Simulation summary

Crystal	Space group	Case	Theory	Remark	Result
Sr2Mg2Pt2Si3Ge	C2, #5	-	DFT-PBEsol	without LO-TO splitting	top zone-centre optical mode 386 cm-1
AlSn3Cu2	Fmm2, #42	-3.6% uniaxial strain along [010]	DFT (r2SCAN)	-	mean atomic volume 18.9 Å³ per atom
Rh5Sn	Cmmm, #65	-	BLYP	-	calculated band-gap energy 0.00 eV
MgPbSeS	I41md, #109	-	PET-MAD-S 1.6 (machine-learned potential)	-	mean atomic volume 24.1 Å³ per atom